DFT results

r2SCAN predicts that CaMg5As4 (P-3m1, No. 164) has an orientationally averaged effective hole mass (harmonic average) of 0.270 m_e.
WC predicts that ScRhAg2 (I4/mmm) (remark: doubtful: it includes the strain energy of another functional's geometry) has a formation energy of -0.42 eV per atom.
AM05 gives CsNa2As (Fm-3m, No. 225) a mean atomic volume of 28.9 Å³ per atom.
SCAN+rVV10 predicts that Tl2H2I3Br (Fmm2) has a mean atomic volume of 31.3 Å³ per atom.